First-principles data

When a lead-on-aluminum substitution (Pb_{Al}) in V3Al2C (space group P4_132) (1/8 substitution) is calculated with r2SCAN meta-GGA, the lattice constant a is 6.695 Å, the average of the 12 shortest interatomic distances from the doping site is 2.788 Å and the change in average atomic volume is 2.518 %.
When As substituting for Si in K3SiTe3 (space group C2/m) (1 in 4) is calculated with r2SCAN meta-GGA, the lattice constant a is 9.727 Å, the unit cell dimension b is 13.80 Å, the unit-cell edge length c is 8.932 Å, the average of the 4 shortest interatomic distances from the doping site is 2.656 Å and the change in average atomic volume is 0.776 %.
We ran DFT (PBEsol) on a (0001)-oriented slab of Fe2Co3 (~10 Å thick ({111} of the parent cubic lattice)) (remark: not the ground state) and found that its lattice constant a is 2.453 Å, its nearest-neighbor distance averaged over all atoms is 2.448 Å and its z_max − z_min of the atomic positions is 8.063 Å.
When a zinc-on-manganese substitution (Zn_{Mn}) (next to 6 Fe and 6 Mn) in Mn2Fe5Co (space group P3m1) (Zn doping level: 25%) is calculated with r2SCAN meta-GGA, the lattice constant a is 2.601 Å, the unit-cell edge length c is 17.15 Å and the change in average atomic volume is 25.76 %.